DFT-LDA predicts that Zn2SeTe (P3m1, no. 156) (remark: without LO-TO splitting) has a top optical phonon of 221 cm⁻¹. r2SCAN meta-GGA gives BaAlGa (P-6m2) (remark: without LO-TO splitting) a top optical phonon of 265 cm⁻¹.